Computed values

GGA-PBEsol gives AlSc7N8 (C2/m, no. 12) (+0.5% [010] uniaxial strain) a lattice constant a of 13.64 angstrom, a b-axis lattice constant of 3.143 angstrom, a lattice parameter c of 10.36 angstrom, a ρ of 4.339 g/cm3, an average nearest-neighbor distance ⟨d_NN⟩ of 2.188 angstrom and a smallest first-neighbour distance of nitrogen of 2.147 angstrom.
GGA-PBE gives CdZnS2 (R3m) a lattice constant a of 4.010 angstrom, a lattice parameter c of 19.86 angstrom, a ρ of 4.356 g/cm3, an average nearest-neighbor distance ⟨d_NN⟩ of 2.409 angstrom and a d_min(Cd–any atom) of 2.523 angstrom.